Calculated properties

We ran binary-encounter-Bethe (BEB) theory on G0W0 levels//ωB97X-D3(BJ) on gaseous Ru(CO)2(CNMe) (name: dicarbonyl(methyl isocyanide)ruthenium) (remark: not checked against measurements) and found that its maximum total ionisation cross section by electron impact is 21.1 Å² and its electron energy at the ionization cross section maximum is 78 eV. When gaseous P(NH2)(OtBu)2 (name: aminobis(tert-butoxy)phosphine) is calculated with binary-encounter-Bethe (BEB) theory on G0W0 levels//ωB97X-D3(BJ) (remark: this method missed its lab check), the maximum total ionisation cross section by electron impact is 33.2 Å². We ran binary-encounter-Bethe (BEB) theory on G0W0 levels//ωB97X-D3(BJ) on gaseous Sn(O2CH) (name: (formato)tin) (remark: this method missed its lab check) and found that its maximum total ionisation cross section by electron impact is 9.41 Å². When gaseous GaCl2(hmds) (name: (bis(trimethylsilyl)amido)dichlorogallium) is calculated with binary-encounter-Bethe (BEB) theory on Hartree-Fock orbitals with an ωB97M-V threshold (remark: this method missed its lab check), the maximum total ionisation cross section by electron impact is 32.7 Å².